Calculated properties

r²SCAN+rVV10 predicts that the band of the wag of NH2 bonded to Si (mixed with the bend of SiH bonded to three Si; the higher in wavenumber of 2 such; one mode per cell) at the reacting site after the step N-H* + SiMe3(NMe2) → N-SiMe3* + HNMe2 on Si(100)-2×1 saturated with one NH$_2$ and one H per dimer (NH$_2$ groups aligned on one side of the row) (cell covering 1.2 square nanometres) (remark: not checked against measurements; the product may have lower forms) has an infrared intensity (per cell, field normal to the surface) of 17 km/mol.

rev-vdW-DF2 gives the band of the O-H stretch of OH bonded to Si (2 modes per cell) at the reacting site after the step O-Hf(C5H5)2Cl* + H2O → O-Hf(C5H5)2(OH)* + HCl (earlier: HfCp2Cl2 binds at O-H and loses Cl as HCl) on α-cristobalite SiO2(101) with 4.9 single silanols per nm² (1.6 nm² cell) (remark: not checked against measurements; the product may have lower forms) an infrared intensity (per cell, field normal to the surface) of 40 km/mol.

r²SCAN+rVV10 predicts that the band of the scissor of NH2 bonded to two Ir (2 modes per cell) at the reacting site after the step N2H4 → NH2* + NH2* (N2H4 dissociates at its N-N bond) on pristine Ir(111) slab (cell covering 1.0 square nanometres) (remark: not checked against measurements; the product may have lower forms) has an infrared intensity (per cell, field normal to the surface) of 59 km/mol.

DFT-PBEsol predicts that the band of the bend of OH bonded to Ga and In (the highest in wavenumber of 3 such; one mode per cell) at the reacting site before the step O-H* + O-AlMe2* → (O)2AlMe* + CH4 (earlier: AlMe3 monomer binds at O-H and loses Me as CH4) on amorphous InGaZnO$_4$ surface model (OH coverage = 6.9 nm⁻²) (cell covering 1.2 square nanometres) (remark: not checked against measurements; one small patch, and a learned potential made the glass) has an infrared intensity (per cell, field normal to the surface) of 3.2 km/mol.

DFT-PBEsol gives the band of the rock of CH3 bonded to Si (mixed with the bend of OH bonded to two Al; the 2nd highest in wavenumber of 3 such; 2 modes per cell) at the reacting site after the step O-H* + O-SiMe2(NMe2)* → (O)2SiMe2* + HNMe2 (earlier: SiMe2(NMe2)2 binds at O-H and loses NMe2 as HNMe2) on hydroxylated α-Al2O3(0001), with 15.3 bridging OH per nm² (1.4 nm² cell) (remark: not checked against measurements; the product may have lower forms) an infrared intensity (per cell, field normal to the surface) of 10 km/mol.

r²SCAN+rVV10 gives the band of the antisymmetric C-H stretch of CH3 bonded to C (the 3rd highest in wavenumber of 3 such; one mode per cell) at the reacting site after the step ZnEt2 → ZnEt* + Et* on bare Rh(111) (1.0 nm² cell) (remark: not checked against measurements; the product may have lower forms) an infrared intensity (per cell, field normal to the surface) of 0.2 km/mol.

rev-vdW-DF2 gives the band of the skeletal bend at C bonded to O and W (mixed with the skeletal bend at W bonded to four C and four Ru; the higher in wavenumber of 2 such; 2 modes per cell) at the reacting site after the step W(CO)5* → W(CO)4* + CO* (earlier: W(CO)6 dissociates at its bond to CO) on pristine Ru(0001) slab (cell covering 1.0 square nanometres) (remark: not checked against measurements; the product may have lower forms) an infrared intensity (per cell, field normal to the surface) of 2.2 km/mol.

DFT-PBEsol gives the band of the C-H stretch of CH3 bonded to two Mo and Pt (the 3rd highest in wavenumber of 3 such; one mode per cell) at the reacting site after the step Pt(MeCp)Me3 → Pt(MeCp)Me2* + Me* on pristine Mo(110) slab (cell covering 1.1 square nanometres) (remark: not checked against measurements; other bonds also changed, which the equation doesn't show; the product may have lower forms) an infrared intensity (per cell, field normal to the surface) of 0.0 km/mol.

DFT-PBEsol gives the band of the bend of OH bonded to two Zr (the lower in wavenumber of 2 such; one mode per cell) at the reacting site before the step O-HfCl3* + H2O → O-HfCl2(OH)* + HCl (earlier: HfCl4 binds at O-H and loses Cl as HCl) on hydroxylated m-ZrO$_2$(-111) (4.5 μ-OH per nm²) (cell covering 1.3 square nanometres) (remark: not checked against measurements) an infrared intensity (per cell, field normal to the surface) of 0.1 km/mol.

rev-vdW-DF2 gives the band of the symmetric N-H stretch of weakly hydrogen-bonded NH2 bonded to Si (4 modes per cell) at the reacting site before the step Ru(chd)(CO)3 → Ru(chd)(CO)2* + CO (chd = 1,3-cyclohexadiene) on β-Si3N4(0001) with 6.0 NH2 and 6.0 NH per nm² (1.5 nm² cell) (remark: not checked against measurements) an infrared intensity (per cell, field normal to the surface) of 0.2 km/mol.

rev-vdW-DF2 predicts that the band of the rock of CH3 bonded to N (the higher in wavenumber of 2 such; one mode per cell) at the reacting site after the step SiMe3(NMe2) → SiMe3* + NMe2* on bare InP(110) (1.5 nm² cell) (remark: not checked against measurements; the product may have lower forms) has an infrared intensity (per cell, field normal to the surface) of 0.2 km/mol.

r²SCAN+rVV10 gives the band of the Hf-N stretch of NH bonded to C and Hf (mixed with the skeletal bend at C bonded to two C and N; skeletal bend at Hf bonded to N and six O; the lower in wavenumber of 2 such; one mode per cell) at the reacting site after the step OH* + aniline → NHPh* + H2O on (-111) facet of monoclinic HfO$_2$ hydroxylated to 2.3 terminal and 2.3 bridging OH sites per nm² (cell covering 1.3 square nanometres) (remark: not checked against measurements; the product may have lower forms; less sure, as it couples to atoms that were held) an infrared intensity (per cell, field normal to the surface) of 7.9 km/mol.

DFT-PBEsol gives the band of the Hf-Cl stretch of Cl bonded to Hf (mixed with the La-O stretch of O bonded to Hf and two La; one mode per cell) at the reacting site after the step HfCl4 → HfCl3* + Cl* on bare h-La$_2$O$_3$(0001) (cell covering 1.2 square nanometres) (remark: not checked against measurements; other bonds also changed, which the equation doesn't show; the product may have lower forms; rough, from few k-points) an infrared intensity (per cell, summed over both in-plane directions) of 42 km/mol.

DFT-PBEsol gives the band of the antisymmetric C-H stretch of CH3 bonded to N (the higher in wavenumber of 2 such; 5 modes per cell) at the reacting site after the step O-H* + Hf(NMe2)4 → O-Hf(NMe2)3* + HNMe2 on AlN(10-10), with one OH on each top Al and one H on each top N (0.9 nm² cell) (remark: not checked against measurements; the product may have lower forms; rough, from few k-points) an infrared intensity (per cell, summed over both in-plane directions) of 110 km/mol.

r²SCAN+rVV10 predicts that the band of the antisymmetric N-C stretch of CH3 bonded to N (mixed with the rock of CH3 bonded to N; the lower in wavenumber of 2 such; one mode per cell) at the reacting site before the step SiMe3* → SiMe2* + Me* (earlier: SiMe3(NMe2) dissociates at its bond to NMe2) on bare Al(111) (1.1 nm² cell) (remark: not checked against measurements) has an infrared intensity (per cell, field normal to the surface) of 0.0 km/mol.